{"formula": "NaAcPo2", "sg": "R-3m, rhombohedral", "case": "(11-20) face, 12.0 Å film", "xc": "HSEsol", "ionization energy [eV]": 4.52}